Calculations on spinel manganese gallium oxide with MACE-MPA-0 (machine-learned potential) yield a volume of 11 Å³/atom.
Calculations on HfTi2VO8 [P2] (+1.6% biaxial strain in the (010) plane, other dimensions held) with WC yield a net moment of 0.1 μB/atom.
With DFT (LDA), we obtain for TaWCrC [P-3m1] a lattice constant a of 2.974 Å, a lattice constant c of 13.12 Å, a density of 14.17 g/cm³, a mean distance to the nearest neighbour of 2.251 Å, a shortest distance from Cr to its first shell of neighbours of 2.596 Å and a longest distance from Cr to its first shell of neighbours of 2.974 Å.
Calculations on TiCrCN [P4/mmm] with DFT-PBE (remark: not the ground state) yield an elastic constant C12 of 143.2 GPa, an elastic constant C13 of 112.6 GPa, an elastic constant C33 of 507.1 GPa, an elastic constant C44 of 165.7 GPa, a largest spin moment on one atom of 2.199 μB and a Drude plasma energy (mean over directions) of 4.533 eV.
With DFT (LDA), we obtain for Sc4GeO8 [C2/m] a volume of 11 Å³/atom.
With DFT-PBE, we obtain for Au4Al5Ga3 [P-43m] a volume of 19 Å³/atom.
Calculations on MnRuAs [P-62m] (-3% biaxial strain in the (0001) plane) with DFT-PBE yield a density of states within about 0.2 eV of the Fermi level of 0.547 states/eV per atom, a spin polarisation near the Fermi level of -1.14 %, a largest spin moment on one atom of 3.473 μB and a mean in-plane stress, positive in tension of -8.909 GPa.
With rVV10, we obtain for SnMgO2 [P4mm] a density of 4.012 g/cm³, a mean distance to the nearest neighbour of 2.071 Å, a lattice constant a of 3.900 Å, a lattice constant c of 4.763 Å and a mean distance from the Mg site to its 4 nearest neighbours of 2.013 Å.
With HSE06+D3(BJ), we obtain for Bi2TeI [R-3m] (-2.4% biaxial strain in the (0001) plane) (remark: doubtful: the step to a band edge, which was taken from another method's bands, may not hold here) a computed band gap of 0.3 eV.
As measured, Sr2IrO4 (K2MgF4 type, I4/mmm) at ambient pressure has a = 3.89, c = 12.92 Å. Calculations on distrontium iridium tetroxide [I4/mmm] (at 3 GPa) with DFT-PBE yield a lattice constant a of 3.930 Å, a lattice constant c of 12.65 Å, a density of 7.334 g/cm³, a mean distance to the nearest neighbour of 2.121 Å, a shortest distance from Ir to its first shell of neighbours of 1.965 Å and a longest distance from Ir to its first shell of neighbours of 2.070 Å.
With WC, we obtain for cubic zinc monosulfide (-1% uniaxial strain along [110]) an energy relative to the unstrained cell of 0.471 meV/atom and a uniaxial stress, positive in tension of -0.853 GPa.
With PBE+D3(BJ), we obtain for 1T-stannic selenide (+1.5% biaxial strain in the (0001) plane) a strain normal to the (0001) plane of -1.882 %.
With DFT-PBEsol, we obtain for NbVN2 [P4/mmm] a volume of 10 Å³/atom.
With DFT-PBEsol, we obtain for BaSrHf2O6 [P4/mmm] (+1.5% biaxial strain in the (001) plane) an energy relative to the unstrained cell of 7.244 meV/atom and a mean in-plane stress, positive in tension of 5.633 GPa.
Calculations on La3YFe4O12 [Im-3m] with PET-OMat-S (machine-learned potential) (remark: without LO-TO splitting) yield a top optical phonon of 709 cm-1.
Calculations on SrAg2ZrTe4 [Cmm2] with SevenNet-l3i5 (machine-learned potential) yield a lowest optical phonon at the zone centre (negative if imaginary) of 32.63 cm⁻¹.